First-principles data

reaction Co(acac)3* + H* → Co(acac)2* + Hacac* on Co/Si-terminated CoSi2(110), Hacac: acetylacetone (enol), acac: acetylacetonate; RPBE//rev-vdW-DF2 (remark: this method puts whole depositions too far uphill); ΔE_rxn (species adsorbed separately): -1.38 eV
bixbyite Sc2O3, hafnium on the scandium site next to a vacancy on the scandium sublattice, in the lowest form on its migration path; HSE06 (remark: not checked against measurements); relaxation volume of the defect with charge -2, electron chemical potential at the VBM: 8.8 Å^3; relaxation volume of the defect with charge -2, electron chemical potential at the CBM: 6.2 Å^3
tetragonal TiSrO3, osmium on the titanium site, net spin 2 μB at charge +2 and 3 μB at charge +1; r²SCAN (remark: depends on the cell's size; may include a distortion of the host itself; this method missed its lab check); ε(2+/1+) − E_v: 0.86 eV; E_c − ε(2+/1+): 1.44 eV
gas-phase DI channel e⁻ + OsOF4 → 2e⁻ + OsOF3⁺ + F; CCSD(T)//ωB97X-D3(BJ) (remark: not checked against measurements; some of this molecule's thresholds have a large triples correction); reaction threshold energy from thermochemistry at 0 K: 14.31 eV
OH-terminated amorphous Al2O3 (7.2 OH nm⁻²), surface O atom (bonded to 2 Al; 2.7 Å below the adsorbate-free surface's top heavy atom) beside reacted OH (turned into H2O (with H from the slab, on Al)), coverage 0.90 per nm²; HSE06 ΔSCF on r2SCAN+rVV10 geometries (remark: its lab check passed, but had no case like this; one small patch, and a learned potential made the glass; the surface is metastable, as it has a lower form; other products may be lower; less sure, as electrons probably drifted into a level that the hole pulls down; about the mean of a spin-split line); O 1s BE (vs. E_vac of the adsorbate-free surface, one-point calibration to experiment): 535.83 eV; O 1s binding energy shift relative to the substrate peak: -0.16 eV
hydroxylated Y2O3 (bixbyite) (111), 3.1 bridging OH/nm^2, reaction O-H* + AlMe3 → O-AlMe2* + CH4 (first ligand exchange), 1.94 nm² cell; ωB97M-V//r2SCAN+rVV10 (remark: not checked against measurements); adsorption energy before reaction (negative if bound): -2.79 eV; energy of reaction between isolated reactants and isolated products: -1.94 eV; reaction energy for the lowest-energy site found, between separated reactants and separated products: -2.65 eV; E_rxn with the gaseous product still adsorbed, relative to the separated reactants: -2.15 eV; desorption energy of the gaseous product: 0.21 eV
initially uncovered monoclinic-phase WO3 (001) facet following adsorption of 1.8 HF per square nanometre, 1.08 nm² cell; r2SCAN+rVV10 (remark: from a provisional projection); average W-O back-bond ICOHP before surface modification (bonds that stay intact, surface W that receives 1 added F): -6.62 eV; bond-averaged ICOHP for intact back bonds from surface W with 1 added F to neighboring O, after modification: -6.89 eV
zinc-blende SiGe (F-43m), P on Si's site next to a vacancy of Si, an ordered alloy, net spin 1 μB at charge 0 and 2 μB at charge -1; HSE06 (remark: the spin is unsure; the same atoms are lower as another defect; such barriers missed their lab check, and real ones can be far lower); Marcus electron-capture barrier, q = 0: 0.45 eV; hole capture barrier from Marcus theory (initial charge state -1): 0.24 eV
a CuInP2S6-type monolayer of CuGaP2Se6 at the transition state of uniform reversal with its dipole opposite to the polar form's, the polar form is taken with its dipole pointing up, in an applied vertical field D/ε0, positive upward, atoms held fixed; r2SCAN+rVV10 (remark: not checked against measurements); energy relative to its polar form at 2 V/nm: 103.56 meV per 10-atom cell
zero-bias junction of w-Zn0.67Mg0.33O(0001) with Ni-terminated NiAl(001) on both sides, 8 cation planes thick, ordered alloy with zigzag chains of the rarer cation, CsCl-type NiAl strained to fit the film, abrupt single-domain model, planes counted from the interface that the polarization points away from; r2SCAN+rVV10 (remark: not checked against measurements); mean net Bader charge on the cations of cation layer 1: 1.40 e; mean net Bader charge on the cations of cation layer 2: 1.41 e; mean net Bader charge on the cations of cation layer 3: 1.41 e; mean net Bader charge on the cations of cation layer 4: 1.41 e; mean net Bader charge on the cations of cation layer 5: 1.41 e; mean net Bader charge on the cations of cation layer 6: 1.41 e
gaseous Ti(CF3)4, name: tetrakis(trifluoromethyl)titanium; ωB97M-V//ωB97X-D3(BJ); weight of Ti-centered 3d orbitals in the relaxed anion's excess-electron orbital: 92 %; fraction of the relaxed anion's excess-electron orbital outside the occupied free-atom shells: 5 %; RMS orbital radius of the additional electron in the relaxed negative ion: 1.1 Å
AlFI2* → AlFI* + I* on the Al-terminated Ni2Al3(10-11) surface; r2SCAN+rVV10//rev-vdW-DF2 (remark: this method puts whole depositions too far uphill); ΔE_rxn (species adsorbed separately): 0.01 eV